orthorhombic CsPbBr3 by HSE06 -> calculated Eg 2.73 eV